Calculated properties

Task: estimate the PBEsol result for Pt2Ni3Cu in P4/mmm.
Answer: V/N 12.2 Å3/atom

Q: What does SOGGA give for a S_Sn[0] center (next to 2 Se and 4 Te) in monoclinic S1 Se1 Sn2 Te2 in C2/m (periodic cell with 36 atoms)?
A: The density of states within about 0.4 eV of the Fermi energy is 0.295 states/eV per atom.

Q: What does PBEsol give for a Vac_Ni[0] center in tetragonal Ni1 Pd6 Ti1 in P4/mmm (periodic cell with 32 atoms) (remark: doubtful)?
A: The density of states within about 0.4 eV of the Fermi energy is 1.134 states/eV per atom, the spin polarization ratio near the Fermi energy is -5.43 % and the largest on-site spin moment is 0.600 μB.

Q: What does r²SCAN give for a (100)-oriented surface of orthorhombic C1 Hf2 N1 Zr2 in Cmmm (3.8 Å thick layer)?
A: The surface formation energy is 2.24 J/m^2.

Task: estimate the PBEsol result for tetragonal Cl1 F5 Tl2 V1 in I4mm.
Answer: magnetic moment per atom 0.11 μB per atom

Q: What does PBEsol give for the (100) surface of Ca2Pd6Sb in C2/m (14.2 Å film)?
A: The surface formation energy is 1.25 J/m^2.

Task: estimate the r²SCAN result for PtAlO4 in Pmmm.
Answer: unit-cell parameter a 3.034 Å, lattice parameter b 6.303 Å, c 6.308 Å, theoretical density 7.875 g/cm3, avg. NN distance r_NN 1.917 Å and average distance from Pt to its 6 nearest neighbors 1.956 Å

Q: What does PBEsol give for the (001) surface of Ag2In in Cmcm (9.6 Å film)?
A: The WF is 4.42 eV.

Task: estimate the HSE12 result for a (11-20)-oriented surface of rhombohedral As1 In4 P3 in R3m (10.5 Å thick layer).
Answer: calculated smallest direct gap 1.881 eV

Q: What does r²SCAN give for rhombohedral Ge4 Sn3 in R-3m?
A: The unit-cell parameter a is 4.292 Å and the c is 73.64 Å.

Q: What does r²SCAN give for a (010)-oriented surface of monoclinic Li1 Se2 Tl1 Zn1 in C2/m (8.3 Å thick layer)?
A: The IP is 5.20 eV.

Task: estimate the r²SCAN result for orthorhombic Co6 Fe3 Ge1 Mn2 in Immm.
Answer: V/N 11.5 Å3/atom

Task: estimate the GAM result for a (010)-oriented surface of orthorhombic Ge1 Ir1 Pr1 in Pnma (4.4 Å thick layer).
Answer: WF 3.19 eV

Q: What does r²SCAN give for a (110)-oriented surface of tetragonal H1 Li1 Pd1 in P4/mmm (15.6 Å thick layer)?
A: The density of states within about 0.2 eV of the Fermi energy is 0.141 states/eV per atom.

Task: estimate the PBEsol+DMFT result for a Sc_Fe center in rhombohedral Fe1 La2 Li1 O6 in R-3 (1/4 substitution) (remark: not the ground state).
Answer: largest persistent d-electron local moment in the paramagnet 2.768 μB and maximum equal-time d-shell moment 3.053 μB

Q: What does PBEsol give for tetragonal Ni1 Ta1 in P4/nmm?
A: The B_0 is 230 GPa.

Q: What does MACE-MPA-0 (machine-learned potential) give for triclinic Mg2 Pb6 S1 Se2 Te5 in P1?
A: The Hill-averaged shear modulus G_H is 15.61 GPa, the isotropic Young's modulus in the Voigt–Reuss–Hill (VRH) scheme is 39.16 GPa, the frequency of the highest optical mode at Γ in the computed cell is 236.0 cm-1, the mixing enthalpy with respect to Cm MgPb3S3Se and Cm MgPb3Te3Se is 2.882 meV/atom, the VRH Poisson's ratio is 0.254 and the aggregate compressional wave velocity V_P is 2.611 km s⁻¹.

Task: estimate the r²SCAN result for a (100)-oriented surface of tetragonal Ag2 Ca1 Ga2 in P4/nmm (6.4 Å thick layer).
Answer: calculated bandgap energy 0.00 eV

Q: What does N12 give for a Ni_Ge center in α-quartz GeO2 (1/9 substitution) (remark: doubtful: it includes the strain energy of another functional's geometry)?
A: The substitution energy E_sub is 5.96 eV.

Task: estimate the HSE06 result for Ca substituting for Mg (next to 2 Ir, 5 La, 4 Mg and 1 Rh) in Mg4La2IrRh in Amm2 (1 in 12).
Answer: density of states within about 0.4 eV of the Fermi energy 0.513 states/eV per atom

Task: estimate the r2SCAN+D3(BJ) result for a (11-20)-oriented surface of trigonal Ba1 Ga1 Ge1 H1 in P3m1 (8.6 Å thick layer).
Answer: surface formation energy 0.87 J/m^2

Q: What does HSE06 give for hexagonal Au1 Si1 Sr1 in P-6m2 (remark: doubtful)?
A: The density of states within about 0.4 eV of the Fermi energy is 0.426 states/eV per atom.

Task: estimate the HSE06 result for triclinic Ag2 Se1 Si1 Sr1 Te3 in P1.
Answer: formation enthalpy -0.66 eV/atom

Q: What does HSE06 give for a (100)-oriented surface of monoclinic Hg1 Pb2 S3 in C2/m (12.0 Å thick layer)?
A: The calculated smallest direct gap is 1.849 eV.

Q: What does PBEsol give for Ta substituting for Mo in W6Mo in Fmmm (14.3% Ta)?
A: The density of states within about 0.4 eV of the Fermi energy is 0.479 states/eV per atom.

Q: What does LDA give for a (110)-oriented surface of tetragonal Au1 Hf1 Pt2 in P4/mmm (12.2 Å thick layer)?
A: The WF is 5.17 eV.

Q: What does r²SCAN give for tetragonal Ga2 Se1 Si1 in I-42d?
A: The Hill-averaged shear modulus G_H is 38.24 GPa, the isotropic Young's modulus in the Voigt–Reuss–Hill (VRH) scheme is 95.77 GPa, the elastic stiffness coefficient c11 is 98.43 GPa, the elastic stiffness coefficient c12 is 48.92 GPa, the elastic stiffness coefficient c13 is 45.39 GPa and the elastic stiffness coefficient c33 is 103.5 GPa.

Task: estimate the r²SCAN result for a (11-20)-oriented surface of trigonal Al4 Cu2 Ni3 Pt1 in P3m1 (8.0 Å thick layer).
Answer: avg. NN distance r_NN 2.389 Å, geometric slab thickness excluding atomic radii 6.181 Å and min. internuclear distance 2.341 Å

Q: What does r²SCAN give for a Mg_Ca[0] center in orthorhombic Ca1 Mg4 Rh1 in Pmma (periodic cell with 24 atoms)?
A: The density of states within about 0.4 eV of the Fermi energy is 0.483 states/eV per atom.

Task: estimate the PBEsol result for rhombohedral In1 Sc4 Se8 Tl3 in R-3m.
Answer: calculated bandgap energy 0.17 eV

Q: What does r²SCAN give for the (001) surface of MgLa3Al in Cmcm (8.2 Å film)?
A: The WF is 3.06 eV.

Task: estimate the PBEsol result for the (001) surface of ScPdP in Pnma (11.2 Å film).
Answer: WF 3.23 eV